Task: estimate the r2SCAN on r2SCAN+rVV10 geometries result for a surface Cu atom (bonded to H and 9 Cu; level with the adsorbate-free surface's top heavy atom; one of 3 alike) beside the adsorbed product of the step SiHMe3 → SiMe3* + H* on bare Cu(111) surface (adsorbate coverage of 1.14 per nm²) (remark: the product may have lower forms).
Answer: ground-state QTAIM charge of Cu 0.08 e and QTAIM charge of Cu in the presence of the core hole, including the hole's charge 0.57 e